Computed values

compound, space group, functional, result
BaIn3Bi2, C2/m, r2SCAN+rVV10, bulk modulus B_0 32 GPa
monoclinic yttrium hydroxide sulfate, "P2_1/c, no. 14", r2SCAN meta-GGA, Y 4d orbital occupancy per atom 1.1; occupied Y 4d band centre relative to the VBM -3.58 eV; H 1s orbital occupancy per atom 0.3; occupied H 1s band centre relative to the VBM -5.11 eV; S 3p orbital occupancy per atom 1.2; occupied S 3p band centre relative to the VBM -6.20 eV
monoclinic C10H10Cl4OTi2, "P2_1/c, no. 14", r2SCAN+rVV10, average partial charge on titanium by Bader partitioning 2.03 e; average partial charge on hydrogen by Bader partitioning 0.11 e; average partial charge on carbon by Bader partitioning -0.16 e; average partial charge on oxygen by Bader partitioning -1.09 e; average partial charge on chlorine by Bader partitioning -0.60 e
monoclinic Cs2KTlCl4, "P2/m, no. 10", r2SCAN+rVV10, Tl 6p orbital occupancy per atom 0.8; Cl 3p orbital occupancy per atom 5.7; occupied Cl 3p band centre relative to the VBM -1.40 eV